Calculated properties

LaCu3Te3 (space group R-3, No. 148)
functional: r2SCAN+rVV10
computed least direct gap with spin-orbit coupling: 1.14 eV

AgAuAl2Te4 (space group I-42m)
functional: r2SCAN+rVV10
computed least direct gap with spin-orbit coupling: 0.61 eV